DFT results

Formula; Space group; Theory; Result
monoclinic CrRh2Te4; C2/m, No. 12; r2SCAN; "percent expansion of the a axis for 1% volume expansion 0.54; axial strain εb (%) at a volume strain of 1% 0.15; percentage change in lattice constant c for a volume change of 1% 0.21"
monoclinic Se2S; C2, No. 5; r²SCAN+rVV10; "percent expansion of the a axis for 1% volume expansion 0.48; axial strain εb (%) at a volume strain of 1% 0.59; percentage change in lattice constant c for a volume change of 1% -0.06"
orthorhombic Bi3RuO7; C2221, No. 20; r2SCAN; "percent expansion of the a axis for 1% volume expansion 0.45; axial strain εb (%) at a volume strain of 1% 0.35; percentage change in lattice constant c for a volume change of 1% 0.20"
tetragonal Hg2Cd2ZnSe5; I-4m2, No. 119; r²SCAN+rVV10; "percent expansion of the a axis for 1% volume expansion 0.36; percentage change in lattice constant c for a volume change of 1% 0.28"
tetragonal SrRh4Si3; P4/mmm, No. 123; r2SCAN; "percent expansion of the a axis for 1% volume expansion 0.17; percentage change in lattice constant c for a volume change of 1% 0.67"
CaSi(PO4)2; C2/m; r2SCAN; "percent expansion of the a axis for 1% volume expansion 0.39; axial strain εb (%) at a volume strain of 1% 0.10; percentage change in lattice constant c for a volume change of 1% 0.50"
La2Zn6Ge3; P-62m; r2SCAN; "percent expansion of the a axis for 1% volume expansion 0.32; percentage change in lattice constant c for a volume change of 1% 0.36"
orthorhombic Tm2Ni2Al; Immm, No. 71; r2SCAN; "percent expansion of the a axis for 1% volume expansion 0.25; axial strain εb (%) at a volume strain of 1% 0.34; percentage change in lattice constant c for a volume change of 1% 0.40"
hexagonal PrPdZn; P-62m, No. 189; r2SCAN; "percent expansion of the a axis for 1% volume expansion 0.38; percentage change in lattice constant c for a volume change of 1% 0.25"
CaNiGe2; Cmcm; r2SCAN; "percent expansion of the a axis for 1% volume expansion 0.49; axial strain εb (%) at a volume strain of 1% 0.19; percentage change in lattice constant c for a volume change of 1% 0.33"
orthorhombic YAgHfS4; Imma, No. 74; r2SCAN; "percent expansion of the a axis for 1% volume expansion 0.34; axial strain εb (%) at a volume strain of 1% 0.32; percentage change in lattice constant c for a volume change of 1% 0.34"
hexagonal GeSb4Te7; P-3m1; r²SCAN+rVV10; "percent expansion of the a axis for 1% volume expansion 0.18; percentage change in lattice constant c for a volume change of 1% 0.64"
tetragonal KRh2As2; I4/mmm, No. 139; r2SCAN; "percent expansion of the a axis for 1% volume expansion 0.15; percentage change in lattice constant c for a volume change of 1% 0.71"
tetragonal LaNi2Si2; I4/mmm, No. 139; r2SCAN; "percent expansion of the a axis for 1% volume expansion 0.27; percentage change in lattice constant c for a volume change of 1% 0.46"
orthorhombic Mg3Sn2O7; Cmc21, No. 36; r2SCAN; "percent expansion of the a axis for 1% volume expansion 0.34; axial strain εb (%) at a volume strain of 1% 0.41; percentage change in lattice constant c for a volume change of 1% 0.25"
BaMg3TiN4; Cm; r2SCAN; "percent expansion of the a axis for 1% volume expansion 0.38; axial strain εb (%) at a volume strain of 1% 0.23; percentage change in lattice constant c for a volume change of 1% 0.36"
tetragonal Cr5Ge3; I4/mcm, No. 140; r2SCAN; "percent expansion of the a axis for 1% volume expansion 0.30; percentage change in lattice constant c for a volume change of 1% 0.39"
rhombohedral CaAl2O(BO3)2; R-3c, No. 167; r2SCAN; "percent expansion of the a axis for 1% volume expansion 0.28; percentage change in lattice constant c for a volume change of 1% 0.43"
patronite VS4; C2/c; r²SCAN+rVV10; "percent expansion of the a axis for 1% volume expansion 0.25; axial strain εb (%) at a volume strain of 1% 0.46; percentage change in lattice constant c for a volume change of 1% 0.43"
Mg2CdZnS4; I-42m; r2SCAN; "percent expansion of the a axis for 1% volume expansion 0.32; percentage change in lattice constant c for a volume change of 1% 0.37"
rhombohedral Ta2Mo2O11; R-3m, No. 166; r²SCAN+rVV10; "percent expansion of the a axis for 1% volume expansion 0.04; percentage change in lattice constant c for a volume change of 1% 0.92"
Ti5TaC6; C2/m; r2SCAN; "percent expansion of the a axis for 1% volume expansion 0.34; axial strain εb (%) at a volume strain of 1% 0.33; percentage change in lattice constant c for a volume change of 1% 0.33"
hexagonal CaAgP; P-62m, No. 189; r2SCAN; "percent expansion of the a axis for 1% volume expansion 0.35; percentage change in lattice constant c for a volume change of 1% 0.30"
hexagonal Zr5Pb3Se; P63/mcm, No. 193; r2SCAN; "percent expansion of the a axis for 1% volume expansion 0.30; percentage change in lattice constant c for a volume change of 1% 0.41"
orthorhombic Ba3GeO; Imma, No. 74; r²SCAN+rVV10; "percent expansion of the a axis for 1% volume expansion 0.34; axial strain εb (%) at a volume strain of 1% 0.40; percentage change in lattice constant c for a volume change of 1% 0.26"
orthorhombic AgGaS2; Pna21, No. 33; r2SCAN; "percent expansion of the a axis for 1% volume expansion 0.40; axial strain εb (%) at a volume strain of 1% 0.34; percentage change in lattice constant c for a volume change of 1% 0.26"
orthorhombic Hf3BN2; Immm, No. 71; r2SCAN; "percent expansion of the a axis for 1% volume expansion 0.33; axial strain εb (%) at a volume strain of 1% 0.34; percentage change in lattice constant c for a volume change of 1% 0.34"
tetragonal Co3Ni4; I4/mmm, No. 139; r2SCAN; "percent expansion of the a axis for 1% volume expansion 0.33; percentage change in lattice constant c for a volume change of 1% 0.35"
chalcopyrite AgAlS2; -; r2SCAN; "percent expansion of the a axis for 1% volume expansion 0.29; percentage change in lattice constant c for a volume change of 1% 0.42"
Hf2ZrC2; R-3m; r2SCAN; "percent expansion of the a axis for 1% volume expansion 0.30; percentage change in lattice constant c for a volume change of 1% 0.40"
monoclinic Y6N5; C2/m, No. 12; r2SCAN; "percent expansion of the a axis for 1% volume expansion 0.34; axial strain εb (%) at a volume strain of 1% 0.34; percentage change in lattice constant c for a volume change of 1% 0.33"
monoclinic Zn2Sn3O8; C2/m, No. 12; r2SCAN; "percent expansion of the a axis for 1% volume expansion 0.58; axial strain εb (%) at a volume strain of 1% 0.17; percentage change in lattice constant c for a volume change of 1% 0.17"